Ba2PdBi6 (P-3m1) was studied in r2SCAN+rVV10, where its average Ba Bader charge equals 1.21 e, its average Pd Bader charge equals -0.52 e and its average Bi Bader charge equals -0.32 e. tetragonal ZrMn2Ni9 intermetallic (P4/mmm, #123) was studied in r2SCAN meta-GGA, where its average Zr Bader charge equals 1.56 e, its average Mn Bader charge equals 0.69 e and its average Ni Bader charge equals -0.33 e. monoclinic LiPbGdSe3 (lithium lead gadolinium selenide) (C2/m, #12) was studied in r2SCAN+rVV10, where its average Li Bader charge equals 0.90 e, its average Pb Bader charge equals 1.03 e, its average Gd Bader charge equals 1.84 e and its average Se Bader charge equals -1.25 e. monoclinic La4YS7 (lanthanum yttrium sulfide) (Cm, #8) was studied in r2SCAN+rVV10, where its average La Bader charge equals 1.86 e, its average Y Bader charge equals 1.98 e and its average S Bader charge equals -1.35 e. orthorhombic ordered Ag7In0.5Ga0.5 (Amm2, #38) was studied in r2SCAN meta-GGA, where its average Ag Bader charge equals -0.04 e, its average In Bader charge equals 0.41 e and its average Ga Bader charge equals 0.15 e. tetragonal Ti4MnIr3 intermetallic (I4/mmm, #139) was studied in r2SCAN meta-GGA, where its average Ti Bader charge equals 1.48 e, its average Mn Bader charge equals -0.44 e and its average Ir Bader charge equals -1.83 e. rhombohedral ordered Cs0.5Na0.5GaI4 (R-3, #148) was studied in r2SCAN+rVV10, where its average Cs Bader charge equals 0.85 e, its average Na Bader charge equals 0.87 e, its average Ga Bader charge equals 1.05 e and its average I Bader charge equals -0.48 e. Within r2SCAN meta-GGA, TiNiIrAl (F-43m) is found to have an average Ti Bader charge of 1.51 e, an average Ni Bader charge of -0.63 e, an average Ir Bader charge of -2.85 e and an average Al Bader charge of 1.96 e. Within r2SCAN meta-GGA, orthorhombic Fe2Ni intermetallic (Cmcm, #63) is found to have an average Fe Bader charge of 0.20 e and an average Ni Bader charge of -0.41 e. monoclinic LiTlSnSe2 (lithium thallium tin selenide) (C2/m, #12) was studied in r2SCAN+rVV10, where its average Li Bader charge equals 0.88 e, its average Tl Bader charge equals 0.50 e, its average Sn Bader charge equals 0.80 e and its average Se Bader charge equals -1.09 e. orthorhombic Ba2BiAs2 (barium bismuth arsenide) (Immm, #71) was studied in r2SCAN+rVV10, where its average Ba Bader charge equals 1.26 e, its average Bi Bader charge equals -0.40 e and its average As Bader charge equals -1.06 e. monoclinic BaNi3Ga2 intermetallic (C2/m, #12) was studied in r2SCAN meta-GGA, where its average Ba Bader charge equals 1.20 e, its average Ni Bader charge equals -0.37 e and its average Ga Bader charge equals -0.04 e. Within r2SCAN meta-GGA, rhombohedral ordered Y2Ge0.25Si0.75Se (R-3m, #166) is found to have an average Y Bader charge of 1.76 e, an average Ge Bader charge of -2.04 e, an average Si Bader charge of -2.06 e and an average Se Bader charge of -1.47 e. monoclinic Ca2Rh2ZnSn3 intermetallic (Cm, #8) was studied in r2SCAN meta-GGA, where its average Ca Bader charge equals 1.38 e, its average Rh Bader charge equals -1.19 e, its average Zn Bader charge equals -0.02 e and its average Sn Bader charge equals -0.12 e. monoclinic ZnV3O8 (zinc vanadium oxide) (P21/m, #11) was studied in r2SCAN+U, where its average Zn Bader charge equals 1.48 e, its average V Bader charge equals 2.27 e and its average O Bader charge equals -1.04 e. rhombohedral Cs2CeNp3O12 (cesium cerium neptunium oxide) (R-3m, #166) was studied in r2SCAN+U, where its average Cs Bader charge equals 0.93 e, its average Ce Bader charge equals 2.46 e, its average Np Bader charge equals 2.87 e and its average O Bader charge equals -1.08 e. Within r2SCAN+rVV10, rhombohedral ordered TlBa0.5Ca0.5I3 (R3, #146) is found to have an average Tl Bader charge of 0.61 e, an average Ba Bader charge of 1.51 e, an average Ca Bader charge of 1.53 e and an average I Bader charge of -0.71 e. Within r2SCAN meta-GGA, tetragonal NbCo2Cu intermetallic (P4/mmm, #123) is found to have an average Nb Bader charge of 1.14 e, an average Co Bader charge of -0.41 e and an average Cu Bader charge of -0.31 e. tetragonal Sc2TiPd9 intermetallic (P4/mmm, #123) was studied in r2SCAN meta-GGA, where its average Sc Bader charge equals 1.66 e, its average Ti Bader charge equals 1.59 e and its average Pd Bader charge equals -0.54 e. C4H12O3Si (P21/c) was studied in r2SCAN+rVV10, where its average H Bader charge equals 0.18 e, its average Si Bader charge equals 2.90 e, its average C Bader charge equals -0.37 e and its average O Bader charge equals -1.19 e. Within r2SCAN meta-GGA, orthorhombic Nb6Mn5Fe intermetallic (Immm, #71) is found to have an average Nb Bader charge of 0.73 e, an average Mn Bader charge of -0.73 e and an average Fe Bader charge of -0.74 e. Ti4GaSi (P4/mcc) was studied in r2SCAN meta-GGA, where its average Ti Bader charge equals 0.81 e, its average Ga Bader charge equals -1.49 e and its average Si Bader charge equals -1.74 e. Within r2SCAN+rVV10, La3SbTe2 (Immm) is found to have an average La Bader charge of 1.53 e, an average Sb Bader charge of -1.74 e and an average Te Bader charge of -1.43 e. Nb2Rh2Pd (C2/m) was studied in r2SCAN meta-GGA, where its average Nb Bader charge equals 1.16 e, its average Rh Bader charge equals -0.82 e and its average Pd Bader charge equals -0.67 e.